Computed values

Crystal, Space group, Case, Functional, Integrated spin magnetization in the atom's Voronoi volume [electrons]
4H-SiC, P63mc, "Ge on Si's site next to a vacancy of C, 4H polytype, charge +1, spin 1/2, on the hexagonal site of Si and the quasi-cubic site of C, about Cs symmetry, nucleus: C with 3 Si at 1.87 to 1.88 Å and 1 Ge at 1.95 Å, 3.75 Å from the atom with the most spin, mean of 2 alike", r2SCAN on HSE06 geometries, 0.043
beta-Si3N4, P63/m, "C atom occupying a Si lattice site next to a C atom occupying a Si lattice site, charge +1, spin 1/2, about Cs symmetry, nucleus: Si with 4 N at 1.73 to 1.79 Å, 1.79 Å from the atom with the most spin", PBEsol on HSE06 geometries, 0.007